{"compound": "Ta2O5", "space_group": "Cmmm", "system": "-1% biaxial strain in the (100) plane", "method": "DFT (PBEsol)", "longest Ta–neighbour distance in the first coordination sphere [angstrom]": 2.179, "strain perpendicular to the (100) plane [%]": 0.693}
{"compound": "orthorhombic TaW", "space_group": "Cmmm, #65", "system": "(001) plane strained biaxially by -1.2%", "method": "DFT (PBEsol)", "longest Ta–neighbour distance in the first coordination sphere [angstrom]": 2.783, "strain perpendicular to the (001) plane [%]": 1.403}
{"compound": "orthorhombic NbO8Ta2V", "space_group": "Cmmm, #65", "system": "(010) plane strained biaxially by -2%", "method": "DFT (PBEsol)", "longest Ta–neighbour distance in the first coordination sphere [angstrom]": 2.059, "strain perpendicular to the (010) plane [%]": 0.941}
{"compound": "TaMoPt4Si6", "space_group": "Pm", "system": "+1.6% uniaxial strain along [001]", "method": "DFT (PBE)", "longest Ta–neighbour distance in the first coordination sphere [angstrom]": 3.007, "mean lateral strain ε_lat [%]": -0.445}
{"compound": "orthorhombic IrNbPtTa5", "space_group": "Pmm2, #25", "system": "(100) plane strained biaxially by +2%", "method": "DFT (r2SCAN)", "longest Ta–neighbour distance in the first coordination sphere [angstrom]": 3.211, "strain perpendicular to the (100) plane [%]": -1.050}
{"compound": "orthorhombic NbO4Ta", "space_group": "Pmmm, #47", "system": "uniaxial strain ε = -2.4% along [010]", "method": "DFT (r2SCAN)", "longest Ta–neighbour distance in the first coordination sphere [angstrom]": 2.058, "mean lateral strain ε_lat [%]": 0.682}
{"compound": "CrTaTe4", "space_group": "P2/m", "system": "+1% uniaxial strain along [010]", "method": "rev-vdW-DF2", "longest Ta–neighbour distance in the first coordination sphere [angstrom]": 2.805, "mean lateral strain ε_lat [%]": -0.413}
{"compound": "orthorhombic C5HfTa2V2", "space_group": "Immm, #71", "system": "(010) plane strained biaxially by +0.8%", "method": "DFT (r2SCAN)", "longest Ta–neighbour distance in the first coordination sphere [angstrom]": 2.291, "strain perpendicular to the (010) plane [%]": -0.329}